Simulation summary

The etch step (*O)3Si(OCH3) + HCl(g) → (*O)3SiCl + CH3OH(g) (HCl replacing OCH3) on low-cristobalite SiO2(101) with 4.9 OCH3 per square nanometre (in-plane cell area of 1.63 nm²) was studied in r2SCAN+rVV10 (remark: not checked against measurements), where its adsorption energy before reaction (negative if bound) equals -0.37 eV, its reaction energy (from the separated reactants to the separated products) equals 0.29 eV, its reaction energy (from the separated reactants to the separated products, at the best site found) equals 0.23 eV, its reaction energy (from the separated reactants to the adsorbed products, before desorption) equals -0.12 eV and its desorption energy of the gaseous product equals 0.42 eV.